First-principles data

formula, space group, case, method, calculated direct band gap [eV]
IrAlS, Pmn2_1, constrained to the IrGaS lattice, HSE06 hybrid DFT, 1.588